{"formula": "Cl substitution for Ru at the coincidence-lattice interface between RuAl(110) and O-terminated α-quartz SiO2(0001)", "case": "areal solute density 1/1.26 nm⁻², commensurate 10:6 surface cells, θ = 0°, ε(SiO2) = 1.1%, -1%", "xc": "r2SCAN", "remark": "this method missed its lab check; an idealized interface, with no sites tried inside the SiO2; the partner has distorted; the host has moments that may be an artifact; the interface was relaxed in a higher electronic state; the conductor would break within itself first; the fracture surfaces are metastable; the bare oxygen-rich face may have a lower form", "Rice-Wang change in the work of separation per solute atom (negative if embrittling) (solute on the RuAl fracture surface) [eV]": -0.07, "change in the work of separation per area (solute on the RuAl fracture surface) [J/m²]": -0.01}